First-principles data

BiCu3Co4O12 in Im-3 was studied in r2SCAN+U+rVV10, where its formation energy from the elements equals -0.99 eV atom⁻¹.
Nb2NiAl3 in R-3m was studied in r2SCAN+rVV10, where its formation energy from the elements equals -0.56 eV atom⁻¹.